## aqueous-phase reaction of Sc(OH)2(NHScF(OH)(H2O))(H2O) with H2O2 to give ScF(OH)(OOH)(H2O) and Sc(OH)2(NH2)(H2O), undissociated molecules at 1 mol/L in pure water, no explicit solvent
ωB97M-V/C-PCM//B3LYP-D4 results
remark: checked against only a few measurements
Gibbs free energy of reaction at 25 °C: -62.6 kJ mol⁻¹

## hexagonal MoSe2 (2H, P63/mmc) with 6.25% Sb occupancy of the Se site (2.0×10²¹ Sb atoms/cm³), bulk layered crystal, periodic array of neutral dopants, at the undoped r2SCAN+rVV10 lattice, no spin-orbit coupling
HSE06 on r2SCAN+rVV10 geometries results
remark: not checked against measurements
shift due to doping of the lowest-lying minority-spin state of the split conduction band minimum (CBM): 0.045 eV
share of the minority-spin CBM spectral weight carried by the lowest split level: 84 %
doping-induced shift of the second-lowest level of the split conduction band edge (minority spin): 0.209 eV
CBM spectral weight in the second lowest of its split levels (minority spin): 8 %